Q: What does WC give for Al6Cu2NiPt (space group P3m1)?
A: The mean density of states in a window of roughly ±0.2 eV centred on E_F is 0.188 states/eV per atom.

Task: estimate the DFT (r2SCAN) result for Cr4Ta5 (space group I4/mmm) (-1% (110) biaxial strain).
Answer: a-axis lattice constant 9.378 Å, cell parameter along the c axis 3.063 Å, ρ_calc 13.72 g/cc, mean distance to the closest neighbouring atom 2.600 Å, shortest Cr–neighbor distance in the first coordination shell 2.557 Å and maximum distance from Cr to its first-shell neighbors 3.217 Å